- a-HfO₂ with a surface OH coverage of 6.7 per nm², HfCl4 adsorbed on a full inhibitor layer of hexanethiol (bound by HexSH + OH* → C6H13S* + H2O; 4.2 per nm²), less one molecule per cell,, 1.19 nm² cell: r²SCAN+rVV10 (remark: one patch of a glass that a learned potential made) closest Cl···Hf contact, Cl of the molecule to Hf of the surface 2.90 Å, d(Hf_mol···S_inh), shortest 2.71 Å, closest Hf···O contact, Hf of the molecule to O of the surface 2.13 Å, z(Hf, precursor) − z(top heavy atom, undisturbed layer) -6.5 Å, net charge of the adsorbed molecule by Bader charge analysis -0.19 e